First-principles data

We ran r²SCAN+rVV10 on Cu1 Li2 Se4 Ta1 (space group P-42m) and found that its field gradient Vzz (Se) is 8.58 ×10²¹ V/m² and its field gradient's asymmetry (Se) is 0.02.